Simulation summary

When TaScFeO5 [P4/nmm] is calculated with r2SCAN+U, the net spin moment is 0.00 μ_B/atom.
We ran r2SCAN+rVV10 on VMnCs2Se4 [P4_222] (remark: the magnetic order is undecided) and found that its net spin moment is 0.00 μ_B/atom.
We ran DFT (r2SCAN) on WIn2N4 [Imma] and found that its net spin moment is 0.00 μ_B/atom.
We ran DFT (r2SCAN) on PtPd2Co2Fe [Cmmm] and found that its net spin moment is 1.39 μ_B/atom.
We ran r2SCAN+rVV10 on Cu5Se3 [Pmmn] and found that its net spin moment is 0.00 μ_B/atom.
We ran r2SCAN+U on monoclinic wolframite-type WCuO4 [P2/c] and found that its net spin moment is 0.00 μ_B/atom.
We ran r2SCAN+rVV10 on Au3SeF [Pmma] and found that its net spin moment is 0.00 μ_B/atom.
We ran r2SCAN+rVV10 on InSiPS2 [P222] and found that its net spin moment is 0.00 μ_B/atom.
We ran DFT (r2SCAN) on Nb4Si [R-3] and found that its net spin moment is 0.00 μ_B/atom.
We ran DFT (r2SCAN) on GaZnFe [C2/m] and found that its net spin moment is 0.00 μ_B/atom.
When GaNb3C [Cmcm] is calculated with DFT (r2SCAN), the net spin moment is 0.00 μ_B/atom.
We ran DFT (r2SCAN) on CaSrSi [Pnma] and found that its net spin moment is 0.00 μ_B/atom.